Calculated properties

Calculations on ordered Hf0.5Ti0.5O2 (I-4m2) (-1% strain applied along the [001] axis) with DFT-PBE yield an energy relative to the unstrained cell of 0.603 meV/atom and a uniaxial stress, positive in tension of -1.291 GPa.